First-principles data

Q: What does WC give for VRuCoSi₃ in R3m (-1% biaxial strain in the (0001) plane)?
A: The D(E) averaged from about 0.2 eV below to about 0.2 eV above EF is 0.612 states/eV per atom.

Q: What does r²SCAN+D3(BJ)-ATM give for Ta₂Ti₅ in I4/mmm?
A: The D(E) averaged from about 0.2 eV below to about 0.2 eV above EF is 1.864 states/eV per atom.

Task: estimate the PET-OMat-S (machine-learned potential) result for CaPdAuP2 in I-4m2.
Answer: elastic constant C44 33.41 GPa, isotropic Poisson ratio (VRH) 0.376, vL (polycrystal) 4.199 km s⁻¹, speed of sound (shear waves, polycrystal) 1.875 km s⁻¹ and Debye temperature from elastic constants 240.0 K

Experiment gives Cd2PbO4 (amorphous) an electron mass of 0.3 m_e.
Task: estimate the r²SCAN+rVV10 result for Cd2PbO4 in C2/m.
Answer: effective mass of electrons 0.29 mₑ

Task: estimate the HSE06 result for La₄Hg₃Ga in R-3m (remark: without LO-TO splitting).
Answer: top zone-centre optical mode 112 1/cm

Q: What does PBEsol give for In₃NAs₂ in P3m1 (+2% biaxial strain in the (10-10) plane, other dimensions held) (remark: without LO-TO splitting)?
A: The top zone-centre optical mode is 465 1/cm.

Task: estimate the MACE-MPA-0 (machine-learned potential) result for TaNb3Ru2 in Amm2.
Answer: V/N 16.6 Å³/atom

Q: What does PET-OMAD-S (machine-learned potential) give for Hg₃Zn₄Te₇ in I-4m2 (remark: without LO-TO splitting)?
A: The top zone-centre optical mode is 188 1/cm.